Calculated properties

Within DD-PBE0, a single F-for-O substitution in an amorphous InGaZnO₄ model obtained by cooling at 3 K ps⁻¹ (O site, original bond lengths 1.98 Å (Zn) and 2.15, 2.17, 2.19 Å (In)) (remark: a learned potential made the glass; not checked against measurements; one site in one model) is found to have a charge-state transition level (+/−) under the CBM of -0.83 eV.